NaAgGa2Te4 [#82] was studied in TPSSh (remark: doubtful: the cell and its end members may not have kept one structure), where its enthalpy of mixing ΔH_mix from the I-42d end members AgGaTe2 and NaGaTe2 equals 22.09 meV atom⁻¹.